Calculated properties

Within DFT-r2SCAN, a Ge-on-In substitution (site 3 of 5) in monoclinic In5AlN2Sb4 (No. 6) (20% Ge) is found to have a N(E) within ~0.4 eV of EF of 0.240 states/eV per atom.
Neutral interstitial C in hexagonal intermetallic CaGa2 (No. 194) (24-atom cell) was studied in DFT-PBE, where its N(E) within ~0.4 eV of EF equals 0.314 states/eV per atom.
Within DFT-r2SCAN, a P-on-As substitution in pyrite-type palladium diarsenide (1 in 16) is found to have a N(E) within ~0.4 eV of EF of 0.204 states/eV per atom.
tetragonal titanium vanadium oxide TiVO4 (No. 113) was studied in DFT-PBEsol, where its N(E) within ~0.4 eV of EF equals 0.393 states/eV per atom, its spin polarization near EF equals 80.79 % and its highest spin magnetic moment among all atomic sites equals 0.720 Bohr magnetons.
Zn substituting for Al in TaOs2Al (Fm-3m) (1 in 8) was studied in DFT-PBEsol (remark: doubtful: the average over energy may be far from the value at the Fermi level itself, and can even change the other way), where its N(E) within ~0.4 eV of EF equals 0.150 states/eV per atom.
monoclinic SnPbSi4Ge6 (No. 6) was studied in DFT (LDA), where its N(E) within ~0.4 eV of EF equals 0.072 states/eV per atom.
LiFeAs (P4/nmm) was studied in SCAN (remark: doubtful), where its N(E) within ~0.4 eV of EF equals 0.571 states/eV per atom.
Within LAK, a Sn-on-Al substitution in B2 cobalt aluminide (1 in 16) (remark: doubtful) is found to have a N(E) within ~0.4 eV of EF of 0.411 states/eV per atom.
Within optB88-vdW, a neutral Si vacancy (next to 1 Ge, 4 Si and 5 W) in W4Ge3Si5 (Amm2) (24-atom cell) is found to have a N(E) within ~0.4 eV of EF of 0.335 states/eV per atom.
Within DFT-PBE, P substituting for Si (site 1 of 4) in Sn3Ge3Si4 (R3m) (8.33% P) (remark: doubtful) is found to have a N(E) within ~0.4 eV of EF of 0.153 states/eV per atom.
Within MS2, a Sc-on-Hf substitution in C14 HfAl2 (1 in 12) is found to have a N(E) within ~0.4 eV of EF of 0.371 states/eV per atom.
Within DFT-PBEsol, a neutral Sn-site vacancy in rhombohedral intermetallic Au5CuSn6 (No. 148) (24-atom cell) is found to have a N(E) within ~0.4 eV of EF of 0.368 states/eV per atom.
Within rSCAN, a Ga-on-Cd substitution (7-fold site) in monoclinic barium calcium cadmium antimonide BaCaCd4Sb4 (No. 10) (25% Ga) is found to have a N(E) within ~0.4 eV of EF of 0.178 states/eV per atom.
The (10-10) surface of α-Zr (P63/mmc) (5.5 Å film) was studied in DFT-r2SCAN, where its N(E) within ~0.4 eV of EF equals 1.667 states/eV per atom.
Within DFT-r2SCAN, Ti2InC MAX phase is found to have a N(E) within ~0.4 eV of EF of 0.329 states/eV per atom.
Within DFT-r2SCAN, trigonal niobium tungsten selenide NbWSe4 (No. 164) is found to have a N(E) within ~0.4 eV of EF of 0.378 states/eV per atom.
Within r2SCAN+D3(BJ)-ATM, a Cd-on-Zn substitution in tetragonal intermetallic Th2Zn (No. 140) (12.5% Cd) is found to have a N(E) within ~0.4 eV of EF of 1.021 states/eV per atom.
Within DFT-PBE, a neutral C vacancy (site 1 of 2) in Pb4C3Ge (P-4m2) (32-atom cell) is found to have a N(E) within ~0.4 eV of EF of 0.231 states/eV per atom.
Within DFT-PBEsol, a Cu-on-Li substitution in cubic intermetallic AuLiGa (No. 216) (25% Cu) is found to have a N(E) within ~0.4 eV of EF of 0.408 states/eV per atom.
Within DFT-PBEsol, a Si-on-P substitution in monoclinic Cs2TiPS (No. 10) (1 in 5) is found to have a N(E) within ~0.4 eV of EF of 0.658 states/eV per atom, a spin polarization near EF of 46.60 %, a net spin magnetic moment per cell of 5.968 Bohr magnetons and a highest spin magnetic moment among all atomic sites of 0.902 Bohr magnetons.
A Re-on-W substitution in tetragonal intermetallic WPt3 (No. 139) (20% Re) was studied in DFT-r2SCAN, where its N(E) within ~0.4 eV of EF equals 0.629 states/eV per atom.
A neutral Si vacancy (next to 4 Co) in Co2NiSi6 (P-3m1) (36-atom cell) was studied in DFT-PBE, where its N(E) within ~0.4 eV of EF equals 0.310 states/eV per atom.
Within DFT-PBEsol, Rb2Cu2Cl3Br3 (Cm) is found to have a N(E) within ~0.4 eV of EF of 0.626 states/eV per atom.
Within LAK, a neutral Lu vacancy in LuH2 (I4/mmm) (under -2% of biaxial strain in the (001) plane, 24-atom cell) is found to have a N(E) within ~0.4 eV of EF of 0.175 states/eV per atom.
A neutral Al-site vacancy (next to 6 Al, 1 Cd and 3 Cu) in orthorhombic intermetallic Cu3CdAl8 (No. 65) (24-atom cell) was studied in DFT-PBE, where its N(E) within ~0.4 eV of EF equals 0.316 states/eV per atom.
Within PBE+D3(BJ), neutral interstitial H in trigonal NbWS3Se (No. 156) (24-atom cell) is found to have a N(E) within ~0.4 eV of EF of 0.280 states/eV per atom.
Within DFT (LDA), a P-on-Se substitution in 1T-titanium diselenide (No. 164) (25% P) is found to have a N(E) within ~0.4 eV of EF of 0.448 states/eV per atom.
Within rev-vdW-DF2, a neutral Mg-site vacancy (site 1 of 7) in orthorhombic intermetallic LiMg14Zr (No. 38) (32-atom cell) is found to have a N(E) within ~0.4 eV of EF of 0.500 states/eV per atom.
Within SCAN, monoclinic NbWS2Se2 (No. 6) is found to have a N(E) within ~0.4 eV of EF of 0.433 states/eV per atom.
Within LAK, MgAlB4 (Immm) is found to have a N(E) within ~0.4 eV of EF of 0.121 states/eV per atom.
Within DFT-PBE, Au substituting for Zn in SrZn2Sb2 (P-3m1) (1 in 12) (remark: doubtful) is found to have a N(E) within ~0.4 eV of EF of 0.137 states/eV per atom.
Within DFT (LDA), an In-on-Pd substitution in rhombohedral intermetallic PdNi (No. 166) (12.5% In) is found to have a N(E) within ~0.4 eV of EF of 1.406 states/eV per atom, a spin polarization near EF of -50.80 % and a highest spin magnetic moment among all atomic sites of 0.649 Bohr magnetons.